Calculated properties

crystal; space group; method; ΔEf [eV atom⁻¹]
tetragonal Pd5Ag4; I4/m; SevenNet-l3i5 (machine-learned potential); 0.00